Simulation summary

According to optB88-vdW//rev-vdW-DF2, CH3/Ru(10-15) with 7.4 CH3 nm⁻² preadsorbed (A = 1.35 nm²) (remark: the same calculation in rev-vdW-DF2 missed its lab check on clean surfaces) has an energy of adsorption (negative = exothermic) of -1.67 eV and a shift in adsorption energy vs. the clean surface (positive if weaker) of 0.89 eV.

According to hybrid DFT (HSE06), N_O in monoclinic HfO2 (threefold O site, charge +4, 1 unpaired electron(s), off-centre N in an interstitial-next-to-vacancy configuration) has a smallest eigenvalue of the on-site force-constant matrix of N of 6.9 eV/Å², an intermediate principal on-site spring constant k_mid of nitrogen of 36.3 eV/Å² and an on-site IFC of N (stiffest axis) of 42.3 eV/Å².

At the DFT (r2SCAN) level, the 10 non-hydroxyl O atoms (those within 4 Å of the defect) at interstitial H (charge -1; as a hydroxyl; nearest metals Ga at 2.4 Å, Zn at 2.5 Å, Zn at 2.5 Å, Zn at 2.7 Å and Zn at 2.7 Å) in amorphous Ga-Zn oxide (Ga:Zn = 1:2) (remark: not checked against measurements; a learned potential made the glass; metals trap two of the electrons, and in HSE06 such forms are almost never as stable as charge +1; includes a lasting rearrangement of the glass; without the cell's charged background, about 0.2 eV higher per unit of positive charge) shows an average initial-state O 1s BE shift vs. the same atoms in the defect-free cell of 0.11 eV.

According to rev-vdW-DF2, the reaction Hf(CH3O)* + H* → Hf* + CH3OH* on Si-terminated HfSi(210) (axes b < c < a) (remark: the saddle is only one stage's, and another may be higher; the barrier may be too low, as DFT didn't follow the whole path; DFT didn't follow the whole path) has a transition-state Hf–O bond length for the bond being broken of 4.13 Å, a forming O-H bond distance at the TS of 0.98 Å, a magnitude of the TS imaginary frequency with the slab atoms held fixed of 36 1/cm, a q_Bader(ads) at the TS of 0.39 e and an E_ZPE(TS) − E_ZPE(IS) of 0.09 eV.

According to rev-vdW-DF2, a 2-atom Ti cluster on β-Si3N4(10-10) with 4.5 NH2 and 4.5 NH per nm² (most stable configuration found, no reaction with the surface) (remark: the same calculation in r2SCAN+rVV10 missed its lab check; rests on an intact structure that is metastable against reacting with the surface; the flat form isn't level) has an energy per metal atom referenced to the bulk phase of the metal of 2.87 eV and a binding energy per atom relative to free atoms (positive = bound) of 2.52 eV.

According to rev-vdW-DF2 on r2SCAN+rVV10 geometries, the reaction Nb-O + H2S → Nb-SH + H-O of one molecule with one Nb-O bond in Nb2O5 in non-crystalline form (for one 2.01 Å Nb–O bond chosen for its low-energy transition state, attacked Nb coordinated by 5 O, leaving O by 2 Nb, Nb–O–Nb angle 151°) (remark: the same calculation in r2SCAN+rVV10 missed its lab check on reaction energies; a learned potential made the glass; other bonds change too; the search is unsure in glasses with a metal; the attacked bond doesn't fully break) has a product-state energy with the free molecule plus empty glass as the zero of energy (negative = more stable) of -0.36 eV.

According to PBEsol on HSE06 geometries, N_O–Hf_La in hexagonal La2O3 (charge +1, spin 1/2, on the O site with 6 La at a mean 2.73 Å, about C1 symmetry, nucleus: La with 7 O at 2.35 to 2.85 Å, 4.83 Å from the atom with the most spin) (remark: this charge is never the stable one) has an integrated spin magnetization in the atom's Voronoi volume of 0.003 electrons.

At the PBE0-D3(BJ)/SMD//B3LYP-D4 level, the aqueous cleavage of the Si-Ge bond of SiH(GeH3)2-GeH3 (a cluster model of SiGe) by HF2⁻ with NH4⁺ (3 further explicit waters, etchant at 1 mol/L, its parts already together, associative path) (remark: this method missed its lab check; the change with temperature is unreliable; ωB97M-V's barriers for Ge and SiGe are far above those from measured etch rates) shows a common logarithm of the transition-state theory (TST) rate per bond per second with 1 molar pre-associated etchant at 80 °C of -4.1.

According to ωB97M-V//ωB97X-D3(BJ), the gas-phase dissociative electron attachment e⁻ + YCp2H → YCpH⁻ + Cp (remark: not checked against measurements) has an Eth (thermochemical, 0 K) of 4.07 eV.

At the HSE06 on r2SCAN geometries level, an In atom (bonded to 5 O; 3.13 Å from the defect) at interstitial H (charge +1; as a hydroxyl; nearest metals Ga at 2.3 Å, Ga at 2.5 Å, Ga at 2.7 Å, In at 2.9 Å and In at 3.1 Å) in non-crystalline In-Ga oxide of metal composition In:Ga = 1:5 (remark: such values missed their lab check, which had only other elements; a learned potential made the glass) shows a ¹¹⁵In quadrupolar coupling constant C_Q of 304 MHz.

According to rev-vdW-DF2, an ordered monolayer of the carboxylic acid C7HF5O2 (R-COOH → RCOO* + ½ H2, R = pentafluorophenyl) on bare Rh(111) (3.22 molecules per nm², 2 per cell) (remark: this kind of calculation missed its lab check; such tilts were far too large) has an average inclination of the tails to the substrate normal of 2.5 degrees.

At the B3LYP-D4/C-PCM level, the first intermediate in the aqueous cleavage of the Zr-O bond of ZrF3-OSi(OH)3 (a cluster model of a silicate of Zr) by H3PO4 (3 further explicit waters, etchant at 1 mol/L, a path on which the metal first binds the new group; at this point: with the bond whole and a new group other than water on the metal) shows a Zr–O(leaving group) distance of 2.048 Å.

At the r2SCAN+rVV10 level, Ti on Mg's site in MgZnSe2 (space group P-4m2) (an ordered alloy) (remark: the spin is unsure) shows a no. of unpaired electrons for defect charge +2 of 0.0, a no. of unpaired electrons for defect charge +1 of 1, a no. of unpaired electrons for defect charge 0 of 2, a local magnetic moment on the Ti atom in charge state +1, within its PAW sphere of 0.92 μ_B and a local magnetic moment on the Ti atom in charge state 0, within its PAW sphere of 1.62 μ_B.

According to LAK on r2SCAN geometries, an In atom (bonded to 5 O; 2.93 Å from the defect) at an O vacancy (charge +2; the missing O was bonded to 3 In; nearest metals In at 2.7 Å, In at 2.7 Å, Ga at 2.8 Å, In at 2.9 Å and In at 3.2 Å) in amorphous In-Ga oxide (In:Ga = 1:1) (remark: such values missed their lab check, which had only other elements; a learned potential made the glass) has a ¹¹⁵In quadrupolar coupling constant C_Q of 258 MHz.

According to r2SCAN+rVV10, a Cl atom (in Cl3Ti; bonded to Ti; one of 3 alike) of the adsorbed product of the step S-H* + TiCl4 → S-TiCl3* + HCl on zinc-blende ZnS(110), with one H2S for each top Zn, a third of them split into SH and H (coverage 0.82 per nm²) (remark: the surface is metastable, as it has a lower form; the product may have lower forms) has a Cl–Ti bond length of 2.20 Å and a perpendicular height above the outermost heavy atom of the adsorbate-free substrate of 1.7 Å.

According to harmonic transition-state theory on rev-vdW-DF2, the reaction Ni(cyclo[CCHCHCHCH])(CH2CHCH2)* → Ni(CH2CHCH2)* + cyclo[CCHCHCHCH]* on Ni/Si-terminated NiSi(010) (axes b < a < c) (remark: this method missed its lab check on barriers) has a log10 kb (s⁻¹ per site, unit coverages) at 300 °C of 2.4.